Calculated properties

Formula & System & Method & Remark & Result \\
\hline
wz-ZnO with a cation-site Mg concentration of 33.3% & (0001) film, 0% biaxial strain, Zn$_{32}$Mg$_{16}$O$_{48}$ SQS cell, homogeneous polarization switching via the h-BN-like structure & PBEsol & not checked against measurements & polarization reversal barrier 198.7 meV per formula unit; E$_{reversed}$ − E$_{initial}$ (dopants fixed in place) -0.1 meV per formula unit \\
polar Pca2₁ phase of ZrO$_2$ with 6.25 cat.% Ti & (111) film with ε$_{xx}$ = ε$_{yy}$ = -2% in the film plane, one Zr$_{30}$Ti$_2$O$_{64}$ SQS supercell, all polar units switched together via the tetragonal phase & HSE06 on r2SCAN+rVV10 geometries & not checked against measurements & polarization reversal barrier 21.4 meV per formula unit \\
vacancy-compensated Ca-doped wurtzite GaN (Ca on 12.5% of cation sites, vacancies on 4.17% of N sites) & zero pressure, single Ga$_{42}$Ca$_6$N$_{46}$ SQS realization, uniform (no nucleation or domain walls) switching through the layered hexagonal structure & HSE06 on r2SCAN+rVV10 geometries & not checked against measurements & polarization reversal barrier 340.1 meV per formula unit \\
wurtzite GaN with titanium substituted on 12.5% of cation sites and a compensating cation-vacancy concentration of 4.17% of cation sites & zero pressure, single Ga$_{40}$Ti$_6$N$_{48}$ SQS realization, uniform (no nucleation or domain walls) switching through the layered hexagonal structure & r2SCAN+rVV10 & not checked against measurements & polarization reversal barrier 334.6 meV per formula unit; E$_{reversed}$ − E$_{initial}$ (dopants fixed in place) 21.1 meV per formula unit; half the switched polarization along c 131.6 μC/cm2 \\
wz-Al$_{0.67}$Sc$_{0.33}$N with a cation-site B concentration of 8.33% & (0001) film, -2% biaxial strain, Al$_{28}$Sc$_{16}$B$_4$N$_{48}$ SQS cell, homogeneous polarization switching via the h-BN-like structure & HSE06 on r2SCAN+rVV10 geometries & not checked against measurements & polarization reversal barrier 297.7 meV per formula unit \\
polar orthorhombic (Pca21) ZrO2 with Y on 12.5% of the cation sites and compensating vacancies on 3.12% of the O sites, with the dopants filling adjacent cation planes in turn, normal to the polar phase's a axis & stress-free, Zr28Y4O62 cell, uniform polarization reversal with the polar and spacer layers swapping roles & HSE06 on r2SCAN+rVV10 geometries & not checked against measurements; the polar phase is strongly distorted & polarization reversal barrier 44.5 meV per formula unit \\
polar orthorhombic (Pca21) ZrO2 with Mg on 3.12% of the cation sites and compensating vacancies on 1.56% of the O sites & (001) film at -3% biaxial strain, one quasi-random Zr31MgO63 cell, lowest unconstrained path found for polarization reversal in 32 formula units & r2SCAN & not checked against measurements; the path passes a structure below both polar states & polarization reversal barrier 23.4 meV per formula unit \\
wurtzite AlN with germanium substituted on 12.5% of cation sites and a compensating cation-vacancy concentration of 4.17% of cation sites & zero pressure, single Al$_{40}$Ge$_6$N$_{48}$ SQS realization, uniform (no nucleation or domain walls) switching through the layered hexagonal structure & LDA & not checked against measurements & polarization reversal barrier 191.6 meV per formula unit; E$_{reversed}$ − E$_{initial}$ (dopants fixed in place) 9.0 meV per formula unit; half the switched polarization along c 135.9 μC/cm2 \\